We ran DD-PBE0 on HSE06 geometries on a complex of a vacant N site and B-site Si in hexagonal BN (at the measured lattice, charge -1, spin 1/2, about C2 symmetry, nucleus: B with 3 N at 1.45 to 1.48 Å, 3.58 Å from the atom with the most spin) and found that its a_iso(¹¹B) is 0.99 MHz, its axial part b of the boron-11 hyperfine tensor (where A∥ = a + 2b) is 1.15 MHz, its ¹¹B nuclear quadrupole coupling eQV_zz/h is 3.60 MHz and its N↑ − N↓ in the atom's Voronoi cell is 0.017 electrons.